With optB88-vdW//rev-vdW-DF2, we obtain for the surface reaction cyclo[C(CH$_{2}$CH$_{3}$)(SiH$_{2}$)CHCHCHCH](ads) → cyclo[C(CH$_{2}$CH$_{3}$)(SiH)CHCHCHCH](ads) + H(ads) on CoSi$_{2}$(110) with mixed Co/Si termination (remark: the same calculation in rev-vdW-DF2 missed its lab check; no saddle was found on the path) an energy of the proposed path's top above the adsorbed reactant of 0.16 eV.
With RPBE//rev-vdW-DF2, we obtain for AlCl4* dissociation to AlCl3* + Cl* on the (110) face of Al-terminated D0₂₃ (ZrAl3-type) ZrAl3 (remark: no saddle was found on the path) an energy of the proposed path's top above the adsorbed reactant of 0.00 eV.
Calculations on the formation of acac* and Si(CH$_{3}$)$_{2}$* from Si(CH$_{3}$)$_{2}$(OC(CH$_{3}$)(CHC(CH$_{3}$)(O)))* on the (111) surface of copper (acac: acetylacetonate) with optB88-vdW//rev-vdW-DF2 (remark: the same calculation in rev-vdW-DF2 missed its lab check; no saddle was found on the path) yield an energy of the proposed path's top above the adsorbed reactant of 0.87 eV.
Calculations on cleavage of TaCl$_{5}$* into TaCl$_{4}$* + Cl* on a TaSi$_{2}$(10-12) slab terminated by Si and pre-covered by 3.9 N(CH$_{3}$)$_{2}$ per nm² (in-plane cell area 1.53 nm²) with optB88-vdW//rev-vdW-DF2 (remark: the same calculation in rev-vdW-DF2 missed its lab check on clean surfaces' barriers; the layer rearranges into a higher form than its reference, and a lower one may exist; the barrier may be far too high, as the top wasn't joined to the reactant; no saddle, as the path falls straight to the products) yield an energy of the proposed path's top above the adsorbed reactant of 1.45 eV and an energy of the proposed path's top relative to the gas-phase reactant of 0.56 eV.
Calculations on the reaction cyclo[CH(SiH3)CHCHCHCH]* → cyclo[CH(SiH2)CHCHCHCH]* + H* on Si-terminated Mo5Si3(110) with rev-vdW-DF2 (remark: this method missed its lab check; it probably has a faster way to split; no saddle was found on the path) yield an energy of the proposed path's top above the adsorbed reactant of 0.15 eV and an energy of the proposed path's top relative to the gas-phase reactant of -1.62 eV.
Calculations on Hf(NH$_{3}$)F* → Hf(NH$_{2}$)(HF)* on Hf/N-terminated HfN(100) with rev-vdW-DF2 (remark: this method missed its lab check; probably too high; no saddle, and the path may rise further; a reactant or product has no intact minimum) yield an energy of the proposed path's top above the adsorbed reactant of 2.40 eV.
With r²SCAN+rVV10//rev-vdW-DF2, we obtain for the reaction Al(CH$_{3}$)$_{3}$* → Al(CH$_{3}$)$_{2}$* + CH$_{3}$* on Al/Co-terminated CoAl(110) precovered with 6.6 CO per nm² (in-plane cell area 0.91 nm²) (remark: the same calculation in rev-vdW-DF2 missed its lab check on clean surfaces' barriers; an adsorbed state may be short-lived; the layer rearranges into a higher form than its reference, and a lower one may exist; no saddle, as the path falls straight to the products; the slab's lower magnetic state isn't used; DFT didn't follow the whole path; the top lies below the separated reactants or products) an energy of the proposed path's top above the adsorbed reactant of -0.17 eV.
Calculations on the surface step Ni(CH$_{2}$CHCH$_{2}$)* → Ni(CH$_{2}$CCH$_{2}$)* + H* on the Ni termination of δ-Ni$_{2}$Si(100) (cell axes b < a < c) covered beforehand with 8.6 SiCl per nm² (in-plane cell area 1.05 nm²) with r²SCAN+rVV10//rev-vdW-DF2 (remark: the same calculation in rev-vdW-DF2 missed its lab check on clean surfaces' barriers; the layer rearranges into a lower form than its reference; the layer has a lower arrangement that the search missed; counts from the reactant's rearranged layer; the top may be too high, as its layer is in a higher form than the reactant's; a lower path may have been missed; no saddle, and the path may rise further) yield an energy of the proposed path's top above the adsorbed reactant of 2.93 eV.